Calculated properties

clean (2×2)-reconstructed GaAs(111)A surface, neutral O atom on As's site, 1.66 nm² surface cell by HSE06-D3(BJ)//r2SCAN+rVV10 (remark: r2SCAN+rVV10 missed its lab check; includes a rearrangement of the surface) -> E_seg, 6th → 2nd atomic layer (4-fold site), negative if favorable -0.28 eV, layer-6-to-layer-2 threefold-site segregation energy, negative if favourable -1.23 eV, layer-6-to-layer-4 segregation energy, negative values favour segregation 0.00 eV
clean GaAs(001)(2×4)-β2, neutral Sn atom on Ga's site, 2.55 nm² surface cell by rev-vdW-DF2//r2SCAN+rVV10 (remark: r2SCAN+rVV10 missed its lab check; the reference has a trapped carrier, so it depends on that one's depth) -> E_seg, 6th → 2nd atomic layer (4-fold site), negative if favorable -0.44 eV, layer-6-to-layer-2 threefold-site segregation energy, negative if favourable -0.74 eV, layer-6-to-layer-4 segregation energy, negative values favour segregation -0.36 eV